Computed values

gas-phase reaction MnCp2 + HF → MnCpF + CpH
functional: ωB97M(2)//PBE0-D3(BJ)
remark: not checked against measurements; a ground state's spin is unsure
reaction enthalpy at 298 K: -10.3 kJ mol⁻¹

gas-phase reaction Ga(NEt2)3 + HF → GaF(NEt2)2 + HNEt2
functional: ωB97M-V//PBE0-D3(BJ)
remark: not checked against measurements
reaction enthalpy at 298 K: -62.1 kJ mol⁻¹
ΔG (298 K, 1 bar): -79 kJ mol⁻¹
ΔG (500 K, 1 bar): -92 kJ mol⁻¹
ΔG (700 K, 1 bar): -103 kJ mol⁻¹

gas-phase reaction WCl5 + SiH3NHSiH3 → W(N(SiH3)2)Cl4 + HCl, second reactant: a molecular model of an imide bridge; surface modeled: silicon nitride
functional: PBE0-D3(BJ)//ωB97X-D3(BJ)
remark: not checked against measurements; strong spin-orbit coupling is left out
enthalpy of reaction at 298 K: -17.7 kJ mol⁻¹

the gas-phase reaction Si(CH3)3(NHSi(CH3)3) + Si(OH)(OSiH3)3 → Si(OH)(CH3)3 + Si(CH3)3(NHSi(OSiH3)3), second reactant: a molecular model of a lone silanol; surface modeled: silica
functional: PBE0-D3(BJ)//ωB97X-D3(BJ)
remark: not checked against measurements
enthalpy of reaction at 298 K: -11.2 kJ mol⁻¹

the gas-phase addition VOCl3 + H2 → VH(OH)Cl3
functional: CCSD(T)//ωB97X-D3(BJ)
remark: not checked against measurements
enthalpy of reaction at 298 K: 117.2 kJ mol⁻¹

gas-phase reaction Rh(acac)3 → Rh(acac)2(CH3) + CH3C(O)CHCO, acac: acetylacetonate
functional: ωB97M(2)//PBE0-D3(BJ)
remark: not checked against measurements
reaction enthalpy at 298 K: 205.2 kJ mol⁻¹

gas-phase reaction HfI4 + Si(NH2)4 → Hf(NHSi(NH2)3)I3 + HI, second reactant: a molecular model of an amino group; surface modeled: silicon nitride
functional: ωB97M-V//ωB97X-D3(BJ)
remark: not checked against measurements; the pair has a much lower bound form, so the molecule may stay on the site instead; the new group bends back onto the metal, which a surface may not allow
enthalpy of reaction at 298 K: -32.4 kJ mol⁻¹
ΔG_rxn (100 °C, 1 bar): -28.7 kJ mol⁻¹
ΔG_rxn (200 °C, 1 bar): -27.3 kJ mol⁻¹
ΔG_rxn (300 °C, 1 bar): -26.0 kJ mol⁻¹
ΔG_rxn (400 °C, 1 bar): -24.7 kJ mol⁻¹

the gas-phase reaction TaI3 → TaI2 + I
functional: PBE0-D3(BJ)
remark: not checked against measurements; a ground state's spin is unsure
reaction enthalpy at 298 K: 317.9 kJ mol⁻¹
ΔrS at 298 K, 1 bar: 109 J/(mol K)